DFT results

NaFeMo₂O₈ (C2/c)
functional: r2SCAN+U
rms displacement along one axis at 298 K (Na): 0.149 Å
rms displacement along one axis at 298 K (Fe): 0.094 Å
rms displacement along one axis at 298 K (Mo): 0.094 Å
rms displacement along one axis at 298 K (O): 0.130 Å

EuB₄O₇ (Pmn2₁), absolute temperature 600 K
functional: DFT-r2SCAN
lattice thermal conductivity: 6.7 W/(m K)
isotopically pure lattice thermal conductivity: 6.8 W/(m K)
lattice thermal conductivity in 100 nm grains: 5.1 W/(m K)
lattice thermal diffusivity: 1.7 mm²/s
isochoric heat capacity: 3.96 MJ/(m³ K)
heat capacity weighted anharmonic linewidth percent of frequency: 1.8

scheelite-type BaMoO4 (I41/a)
functional: DFT-r2SCAN
strongest Raman line: 907 cm-1
strongest Raman line percent of area: 32
strongest Raman line efficiency: 250 ×10⁻⁹ per cm per sr
total Raman efficiency: 780 ×10⁻⁹ per cm per sr
mean electronic permittivity: 3.38

Ca2BiGaO6 (P21/c), holes
functional: r2SCAN + spin-orbit coupling
Seebeck coefficient at 900 K (doping 1e+18 per cm³): 883 μV/K
Seebeck coefficient at 900 K (doping 1e+19 per cm³): 685 μV/K
Seebeck coefficient at 900 K (doping 1e+20 per cm³): 487 μV/K
Seebeck coefficient at 900 K (doping 1e+21 per cm³): 292 μV/K

Y₂HfN₃ (Immm)
functional: PBEsol + spin-orbit coupling
phonon-limited resistivity at 300 K: 15.0 μΩ cm

EuAl₂Cl₈ (P2/c)
functional: r2SCAN+rVV10
remark: without LO-TO splitting
top optical phonon: 532 cm-1

Na₃GaS₃ (P2₁/c)
functional: DFT-r2SCAN
mean on site force constant (Na): 31 N/m
mean on site force constant (Ga): 200 N/m
mean on site force constant (S): 106 N/m

SrAg₂SiSe₄ (I222)
functional: r2SCAN and r2SCAN+rVV10
static permittivity: 12.7

half-Heusler HfIrSb (F-43m)
functional: DFT-r2SCAN
mean longitudinal polar phonon: 25 meV

Ba₂Ag(BO₃)₂ (C2/m)
functional: DFT-r2SCAN
rms displacement along one axis at 0 K (Ag): 0.038 Å
rms displacement along one axis at 0 K (Ba): 0.038 Å
rms displacement along one axis at 0 K (B): 0.055 Å
rms displacement along one axis at 0 K (O): 0.063 Å

NdPO₄ (P6₂22)
functional: DFT-r2SCAN
remark: signs depend on the cell's orientation
Pockels coefficient (r41): 0.06 pm/V

CaLaAl₃O₇ (P2₁)
functional: DFT-r2SCAN
remark: signs depend on the cell's orientation
piezoelectric strain coefficient (d34): 0.7 pC/N
piezoelectric strain coefficient (d36): -20.8 pC/N